Calculated properties

Crystal; Symmetry; System; Method; Remark; Result
BeHgZn2Te4; C2; -; PBE; -; mh* (harmonic average over directions) 0.200 m_0
rocksalt LiCl; -; +1.6% biaxial strain in the (110) plane; PBE; doubtful; mh* (harmonic average over directions) 1.184 m_0
Se3Cl2; P2_1/c, #14; +2.4% uniaxial strain along [100], other dimensions held; PBE+D3(BJ); doubtful; mh* (harmonic average over directions) 1.237 m_0
As3Ga2AlN6; Cm, #8; -; PBEsol; -; mh* (harmonic average over directions) 1.103 m_0
YAlO3; Imma, #74; -; PBEsol; -; "mh* (harmonic average over directions) 0.972 m_0; polycrystalline shear modulus in the Voigt-Reuss-Hill approximation 104.2 GPa; Hill-averaged Young's modulus 266.4 GPa; E − E(R-3c) -2.19 meV/atom"
CuAu-I Al0.5In0.5As; -; -; GLLB-SC; -; mh* (harmonic average over directions) 0.173 m_0
GeC7; P-43m; -; LDA; -; mh* (harmonic average over directions) 0.356 m_0
Ge3N4; P31c; -; mBJ; doubtful; mh* (harmonic average over directions) 1.557 m_0